Calculated properties

Formula & Symmetry & System & Method & Remark & Result \\
\hline
O vacancy with added H and OH near the interface of SiO2 on Si(001) (model 2) & - & 0.8 Å into the Si from interface 1 & HISS & one site in one model; a lower structure may be missing; not checked against measurements & passivation reaction energy (negative if exothermic) exchanging atoms with H2 molecules and O2 molecules (Fermi level at mid-gap of Si) -3.65 eV; passivation reaction energy (negative if exothermic) from H2O (Fermi level at mid-gap of Si) -0.89 eV \\
individual Al atom on the (0001) surface of Zr & - & - & DFT-PBEsol & the same calculation in r2SCAN+rVV10 missed its lab check on metal adatoms & adsorption energy from the free atom (negative if bound) -3.747 eV \\
bare (111)-oriented copper surface & - & C atom (bonded to 3 H and C; 2.8 Å above the adsorbate-free surface's top heavy atom) of intact adsorbed dicobalt hexacarbonyl tert-butylacetylene, coverage 0.67 per nm² & r2SCAN ΔSCF on r2SCAN+rVV10 geometries & not checked against measurements; partly dissociated, with a bond stretched by over 18% & core-level C 1s binding-energy shift (relative to C bonded to 3 H and C in gaseous CCTBA, after adding the adsorbate-free surface's work function) -1.71 eV; initial-state part of the C 1s shift (relative to C bonded to 3 H and C in gaseous CCTBA, after adding the adsorbate-free surface's work function) 0.51 eV; final-state (screening) part of the C 1s shift (relative to C bonded to 3 H and C in gaseous CCTBA, after adding the adsorbate-free surface's work function) -2.22 eV \\
F-adsorbed Si(111) (θ = 7.8 F/nm², clean starting surface: 2×2 with adatoms and rest atoms) & - & reaction F(g) → F(surface), 1.53 nm² cell & r2SCAN+rVV10 & this method missed its lab check on metals; a rebuilt layer, which a real surface needn't reach & mean reaction energy (from zero up to this coverage) -5.59 eV \\
bare (111)-oriented platinum surface & - & surface Pt atom (bonded to 9 Pt, and to F of the adsorbate; 0.1 Å above the adsorbate-free surface's top heavy atom) beside adsorbed atomic F, coverage 0.94 per nm² & RPBE ΔSCF on r2SCAN+rVV10 geometries & its lab check passed, but had no case like this & core-level Pt 4f7/2 binding energy (from the Fermi level, calibrated to one measured line) 71.44 eV; core-level Pt 4f7/2 binding-energy shift (relative to the substrate's own line) 0.38 eV \\
CH₃CH₂OH* → CH₃CH₂O* + H* on Mo(110) already carrying 8.9 × 10¹⁴ Cl adatoms/cm² & - & 1.12 nm² cell & r2SCAN+rVV10//rev-vdW-DF2 & the same calculation in rev-vdW-DF2 missed its lab check on clean surfaces' barriers; the layer rearranges into a higher form than its reference, and a lower one may exist & reverse activation barrier from the separately adsorbed products 1.51 eV \\
cubic BAs & - & gold interstitial (Auᵢ), in the lowest form on its migration path & DFT-PBEsol & not checked against measurements & lowest principal value of the elastic dipole (positive if it expands the crystal) (charge +1, Fermi level at the valence band top) 16.5 eV; middle principal value of the elastic dipole (positive if it expands the crystal) (charge +1, Fermi level at the valence band top) 20.1 eV; highest principal value of the elastic dipole (positive if it expands the crystal) (charge +1, Fermi level at the valence band top) 33.1 eV \\
hexagonal VSi₂ (vanadium silicide) & P6₂22 & C bound to the V vacancy, C next to 4 Si and 1 V, including the vacancy's formation, C taken from diamond, removed V referred to the pure element & RPBE on rescaled r2SCAN geometries & not checked against measurements & solution energy (without zero-point energy) 4.91 eV \\
rearranged form of amorphous Si3N4 with F and NH & - & one impact of a neutral 50 eV Ar atom, incident at 75° from the normal, on a line that passes 0.80 Å from H 0.7 Å above the top and 1.53 Å from N at the top, slab at 0 K, depths below the host's highest atom, negative above it & r2SCAN molecular dynamics & one trajectory, not a mean; a learned potential made the glass & kinetic energy of the projectile (at 0.8 fs) 50.03 eV; kinetic energy of the projectile (at 5 fs) 49.94 eV; kinetic energy of the projectile (at 9.2 fs) 49.15 eV; kinetic energy of the projectile (at 13.5 fs) 45.59 eV; kinetic energy of the projectile (at 18.2 fs) 40.38 eV; kinetic energy of the projectile (at 22.9 fs) 39.29 eV \\
α-cristobalite SiO2(101) with 4.9 Si-CH3 per nm² & - & O atom (in O4Ru; bonded to Ru; one of 2 alike) of reacted RuO4 (turned into CH3O4Ru (with CH3 from the slab, on Si)), coverage 0.61 per nm² & HSE06 ΔSCF on r2SCAN+rVV10 geometries & not checked against measurements; other products may be lower; less sure, as electrons probably drifted into a level that the hole pulls down & core-level O 1s binding-energy shift (relative to O bonded to Ru in gaseous RuO4) -2.33 eV \\
monoclinic HfO₂ & P2₁/c & niobium–silicon complex (Nb_Hf–Si_Hf), in its lowest form at each charge & DFT-HSE06 & the supercell may bias an open shell's anisotropy; not checked against measurements & slope of the formation energy with tensile biaxial strain in the (001) plane (charge -1, Fermi level at the valence band top) 212 meV/%; slope of the formation energy with tensile strain under uniaxial stress along [100] (charge -1, Fermi level at the valence band top) 1 meV/% \\
zinc-blende GaAs & F4̄3m & beryllium–vacancy complex (Be_Ga–V_As), charge -1, spin 1/2, about Cs symmetry, nucleus: As with 4 Ga at 2.45 to 2.49 Å, 2.49 Å from the atom with the most spin & r2SCAN on HSE06 geometries & this charge is never the stable one & quadrupole coupling eQVzz/h of ⁷⁵As 22.8 MHz; net spin on the atom (in its Voronoi cell) 0.056 electrons \\
polar orthorhombic (Pca21) Hf0.5Zr0.5O2 with Gd on 12.5% of the cation sites and F on 6.25% of the anion sites & - & stress-free, one quasi-random Hf14Zr14Gd4O60F4 cell, single domain, axis 1 the long one and 3 along the polarization as counted from fluorite & DFT-PBEsol & not checked against measurements & piezoelectric constant e33 -1.30 C/m²; piezoelectric constant e31 -1.24 C/m²; piezoelectric constant e32 -1.34 C/m²; piezoelectric constant e15 -0.17 C/m²; piezoelectric constant e24 0.67 C/m² \\
amorphous multicomponent oxide with In, Ga and Zn cations in a mole ratio of 2:1:3 & - & In atom (bonded to 4 O; to 5 O without the defect; 2.46 Å from the defect) at an O vacancy (charge +2; the missing O was bonded to 2 In and 1 Zn; nearest metals In at 2.3 Å, In at 2.5 Å, Zn at 2.8 Å, Ga at 2.9 Å and Ga at 3.0 Å) & DFT-r2SCAN & such values missed their lab check, which had only other elements; a learned potential made the glass & quadrupole coupling C_Q of ¹¹⁵In 244 MHz; field-gradient asymmetry η 0.55 \\
cubic BN & F4̄3m & nitrogen-on-boron antisite (N_B), charge -1, spin 1/2, about Cs symmetry, nucleus: N with 4 B at 1.54 to 1.57 Å, 2.38 Å from the atom with the most spin, mean of 2 alike & DFT-HSE06 & - & net p spin on the atom (in its PAW sphere) 0.012 electrons \\
Co on Ti sites of the (113) twin boundary in the C54 polymorph of TiSi₂ & - & 1.4 solute atoms per nm², with a the shortest axis and c the longest & DFT-r2SCAN & not checked against measurements & segregation energy from the same sort of site in bulk TiSi2 (negative if bound) (most stable site) -1.83 eV \\
the gas-phase protolysis RhF6 + HCl → RhClF5 + HF & - & - & CCSD(T)//ωB97X-D3(BJ) & the same calculation in ωB97M-V missed its lab check on activation energies; DFT didn't confirm the whole path; its basis overbinds saddles with such heavy atoms, so the barrier is probably too low & transition-state enthalpy at 298 K (relative to the separated reactants, quartet path, step 2 of 2) -21.4 kJ/mol \\
amorphous In-Ga mixed oxide with a molar In-to-Ga ratio of 1:5 & - & O atom (bonded to 3 Ga at 1.84 to 1.92 Å), defect-free, quenched sample 3 & HSE06 on r2SCAN geometries & such values missed their lab check; a learned potential made the glass & quadrupole coupling C_Q of ¹⁷O 7.33 MHz \\
cubic NiAl intermetallic & Pm3̄m & scandium diffusing by the vacancy mechanism, on Ni's site, paired with a vacancy of Ni & DFT-r2SCAN & - & Bader charge of Sc (in the lowest state) 1.28 e; magnetic moment of Sc (in the lowest state) 0 μB; relaxation volume (in the lowest state) 10.8 Å³; shortest Sc-Al distance (in the lowest state) 2.65 Å; shortest Sc-Ni distance (in the lowest state) 2.79 Å \\
ZrSi2 & Cmcm & O migration by the interstitial mechanism, in the fastest direction, along [100], under 1 bar each of H2O and H2, as if the solution stayed dilute and no compound formed & r2SCAN + harmonic transition-state theory & not checked against measurements; an unconverged hop may be higher & log10 of the permeability in atoms/(m s) (100 °C) -1.7; log10 of the permeability in atoms/(m s) (400 °C) 8.1; log10 of the permeability in atoms/(m s) (800 °C) 12.8 \\
rhombohedral AlLaO₃ & - & lanthanum vacancy (V_La), net spin 2 μB at charge -1 and 1 μB at charge -2 & HISS & this method missed its lab check & transition level above valence band (-1/-2) 1.11 eV; transition level below conduction band (-1/-2) 5.05 eV \\
bond scission of adsorbed CH₃CHCHC that gives CH₃CCHC* and H* on iridium (100) & - & - & rev-vdW-DF2 & this method missed its lab check & activation barrier from the adsorbed reactant 0.60 eV \\
aqueous cleavage of the Ti-N bond of Ti(OOH)(OH)2-NHTi(OH)3 (a cluster model of titanium nitride in peroxide) by H2O2 (keeping its O-O bond) & - & 3 further explicit waters, etchant at 1 mol/L, a path on which the metal first binds the new group & ωB97M-V/C-PCM//B3LYP-D4 & this method missed its lab check; includes the metal's uptake of water; the metal may hold too few waters; forms with a further bridge, which can be much lower, were left out & Gibbs energy of the reactant complex relative to the separated reactants (25 °C) -3.1 kJ/mol; Gibbs energy of the first transition state relative to the separated reactants (Ti-O forms, 25 °C) 17.4 kJ/mol; Gibbs energy of the first intermediate relative to the separated reactants (with the bond whole and a new group other than water on the metal, 25 °C) 2.9 kJ/mol; Gibbs energy of the second intermediate relative to the separated reactants (with the bond whole and a new group other than water on the metal, 25 °C) -41.1 kJ/mol; Gibbs energy of the third transition state relative to the separated reactants (H transfer, 25 °C) -33.3 kJ/mol; Gibbs energy of the third intermediate relative to the separated reactants (with the bond whole and a new group other than water on the metal, 25 °C) -68.3 kJ/mol \\
an O vacancy with added F near the interface of amorphous ZrO2 on amorphous Al2O3 & - & 1.8 Å into the amorphous ZrO2 from interface 1 & DFT-r2SCAN & one site in one model; shallow levels aren't counted & stable charge across the gap of amorphous ZrO2 1 e \\
hafnon (HfSiO₄) & - & nitrogen–silicon complex (N_O–Si_Hf), charge -2, spin 1/2, about C1 symmetry, nucleus: N with 2 Si at 1.65 to 1.68 Å and 1 Hf at 2.15 Å, part of the defect, 1.68 Å from the atom with the most spin & PBEsol on HSE06 geometries & the sign means little, as η is near 1 & quadrupole coupling eQVzz/h of ¹⁴N -0.90 MHz \\
amorphous In-Ga mixed oxide with a molar In-to-Ga ratio of 1:1 & - & In atom (bonded to 5 O; to 6 O without the defect; 3.85 Å from the defect) at an O vacancy (charge +2; the missing O was bonded to 3 In and 1 Ga; nearest metals In at 2.3 Å, Ga at 2.4 Å, In at 2.6 Å, In at 2.8 Å and In at 3.8 Å) & HSE06 on r2SCAN geometries & such values missed their lab check, which had only other elements; a learned potential made the glass & quadrupole coupling C_Q of ¹¹⁵In 374 MHz \\
amorphous Ga-Zn mixed oxide with a molar Ga-to-Zn ratio of 1:1 & - & Ga atom (bonded to 4 O; 2.74 Å from the defect) at interstitial H (charge -1; as H on metal; nearest metals Zn at 1.7 Å, Ga at 1.8 Å, Zn at 2.6 Å, Ga at 2.7 Å and Zn at 2.7 Å) & DFT-r2SCAN & not checked against measurements; a learned potential made the glass; usually not the lowest form at this charge; without the cell's charged background, about 0.2 eV higher per unit of positive charge; with the core hole its sign may differ & initial-state Ga 1s binding-energy shift (relative to its element's mean in the defect-free film) 0.59 eV; initial-state Ga 1s binding-energy shift (relative to the same atom without the defect) -0.04 eV \\
wurtzite GaN & P63mc & P on N's site next to interstitial F, charge +1, Cs symmetry, local vibrational mode: the 3rd highest of 4, an asymmetric Ga-P-Ga stretch, in a phonon gap & DFT-r2SCAN & its lab check passed, but had no case like this & harmonic wavenumber 473 cm-1 \\
HI adsorbed on the (0001) surface of Ru precovered with 1.9 chd per nm² & - & 1.59 nm² cell, chd: 1,3-cyclohexadiene & rev-vdW-DF2 & this method missed its lab check on clean surfaces & adsorption energy (negative if bound) -0.71 eV \\
TiCpCl3 adsorbed on Al-terminated Al3Ti(110) precovered with 5.0 C2H5 per nm² & - & 1.4 nm² cell & optB88-vdW//rev-vdW-DF2 & the same calculation in rev-vdW-DF2 missed its lab check on clean surfaces; it binds differently on the clean surface & change in adsorption energy from the clean surface (positive if weaker) 0.42 eV \\
three-step thermal ALD process for MoSi₂ with a Mo(C₆H₆)₂ dose, a SiHCl₃ dose and a H₂ dose, in that order, on Mo/Si-terminated tetragonal MoSi₂(110) & - & doses: 10 Pa for 2 s then 100 Pa for 10 s then 100 Pa for 10 s, with 5 s purges & a mean-field microkinetic model on rev-vdW-DF2 (worse than guessing on published processes) & this model missed its lab check; the model has no sink for the precursor's carbon, so any that stays limits growth; some by-products' volatility is assumed; no growth of MoSi2, with solid C favoured; that may be false, as this functional puts deposition too far uphill; a gap in growth may be false, as a full layer can jam in the model & net Mo growth per cycle (400 °C) 0.00 atoms/nm²; net Si growth per cycle (400 °C) 0.00 atoms/nm² \\
Pca2_1 Hf₀.₅Zr₀.₅O₂ (111) slab in vacuum (6 cation layers) & - & polar axis c, Hf and Zr in alternate planes, with 1 × (OH⁻ added on the positive face and H⁺ added on the negative face), doped with 1 Sr for Hf and 1 O vacancy per 45 Å² cell, dopants in the middle layers & LDA on r2SCAN+rVV10 geometries & not checked against measurements; the doped film is only metastable; includes a rearrangement of a face & solution energy (taking up rock-salt SrO and giving off monoclinic HfO2) 0.790 eV per Sr \\